First-principles data

| formula | space group | system | method | remark | A(⁴⁵Sc) principal value of smallest magnitude [MHz] | intermediate-magnitude principal value of the ⁴⁵Sc hyperfine tensor [MHz] | ⁴⁵Sc A-tensor principal component of largest magnitude [MHz] | core-polarization contribution to the ⁴⁵Sc isotropic hyperfine coupling constant [MHz] |
|---|---|---|---|---|---|---|---|---|
| alpha-quartz silicon dioxide | No. 154 | substitutional Sc impurity at the Si site, charge 0, spin 1/2, about C1 symmetry, nucleus: Sc with 4 O at 1.89 to 2.11 Å, part of the defect, 2.11 Å from the atom with the most spin | HSE06 | transition-metal guests' couplings missed their lab check; HSE06, which gave the structure, may spread the hole too far | -19.8 | -20.2 | -20.6 | 2.27 |